We ran WC on Rb5CuBiSb in R3m (remark: doubtful: it includes the strain energy of another functional's geometry) and found that its excess enthalpy over a mechanical mixture of R-3m Rb5CuSb2 and R-3m Rb5CuBi2 is 0.580 meV atom⁻¹.